formula & symmetry & method & result \\
\hline
Ca2PtSi3 & Fmmm & r²SCAN & orbital-resolved DOS at E_F for Ca 3d (eV⁻¹ per Ca atom) 0.25; orbital-resolved DOS at E_F for Pt 5d (eV⁻¹ per Pt atom) 0.20; orbital-resolved DOS at E_F for Si 3p (eV⁻¹ per Si atom) 0.35 \\
La3Mg2Pt2AuIn & Amm2 & r²SCAN & orbital-resolved DOS at E_F for La 5d (eV⁻¹ per La atom) 1.03; orbital-resolved DOS at E_F for La 4f (eV⁻¹ per La atom) 0.14; orbital-resolved DOS at E_F for Pt 5d (eV⁻¹ per Pt atom) 0.16; orbital-resolved DOS at E_F for Au 5d (eV⁻¹ per Au atom) 0.064; orbital-resolved DOS at E_F for In 5s (eV⁻¹ per In atom) 0.044; orbital-resolved DOS at E_F for In 5p (eV⁻¹ per In atom) 0.97 \\